DFT results

Within r2SCAN, YInN2 (I4_1/amd, #141) (with the lattice vectors of ScInN2) is found to have an average nearest-neighbour interatomic distance of 2.266 Å and an average nearest-neighbor distance at the 6-coordinate Y site of 2.306 Å.
MgCaO2 (Pmmn, #59) was studied in PBEsol, where its V/N equals 12 Å³ per atom.
GaAlN2 (R3m, #160) was studied in WC, where its calculated lowest direct bandgap equals 2.633 eV.
Within r2SCAN, CoZnSn2O6 (R3, #146) is found to have a calculated E_gap of 0.6 eV.
NiRhAl3 (Cmcm) was studied in MACE-MPA-0 (machine-learned potential), where its ω_max(Γ) of the simulation cell equals 376.4 1/cm and its mixing energy relative to Ni2Al3 and Rh2Al3 in the I4/mmm structure equals 17.07 meV atom⁻¹.
Within LDA, Ti2HgCl4 (C2/m, #12) (pressurized to 2 GPa) (remark: without LO-TO splitting) is found to have a top zone-centre optical mode of 428 1/cm.
Within HISS, SrY2Ag2Au (I4mm, #107) is found to have a calculated E_gap of 0.0 eV.
ZrIr2Ni (P4/mmm, #123) was studied in HSE12s, where its lowest zone-center optical phonon frequency (negative if imaginary) equals 142.0 1/cm.
Within PBEsol, NiCu5 (C2/m, #12) is found to have a V/N of 11 Å³ per atom.
Within PET-MAD-S 1.6 (machine-learned potential), Mo4PdSi5 (P4/mmm) is found to have a formation energy of -0.2 eV/atom.
TiNbMoAl5 (P4/mmm, #123) was studied in PET-OMat-S (machine-learned potential) (remark: without LO-TO splitting), where its top zone-centre optical mode equals 331 1/cm.
Within LDA, HfTaAl (Ima2) (on the lattice of HfTaGa) is found to have a density of states within about 0.2 eV of the Fermi energy of 0.510 states/eV per atom.
Within r2SCAN, Ga4P2AsSb (Pmm2, #25) is found to have a me* of 0.11 m_e.
TaIrCu4 (F-43m) was studied in r2SCAN, where its lowest zone-center optical phonon frequency (negative if imaginary) equals 99.07 1/cm.
BeZnS2 (Pmc2_1, #26) was studied in HSE06, where its calculated E_gap equals 4.4 eV.
GaAl2B2Sb5 (R3m) (-1% uniaxial strain along [0001]) was studied in PBEsol, where its V/N equals 24 Å³ per atom.